1. BeGeSb2 (space group I-42d): LC-ωPBE+SOC volume 24.0 Å³ per atom
2. marcasite-type RuN2, [001] axis strained uniaxially by +1.5%: HSE06 hybrid DFT volume 8.9 Å³ per atom